Computed values

Within r²SCAN, Sr3Sc2Cu2O5Te2 (space group I4/mmm) (remark: doubtful) is found to have an electron effective mass of 0.35 electron masses.

Within r²SCAN, ordered Mg0.4Cd0.6Se0.6Te0.4 (space group R3m) (ε_[0001] = -1.2%, uniaxial) is found to have a theoretical band gap of 0.90 eV.

Within r²SCAN, NiCuTe (space group F-43m) (pressure: 10 GPa) is found to have a lowest optical phonon at the zone centre (negative if imaginary) of 146.4 cm⁻¹.

MgCuNi2C (space group P4/mmm) was studied in DFT-LDA, where its density of states within about 0.2 eV of the Fermi level equals 0.496 states/eV per atom.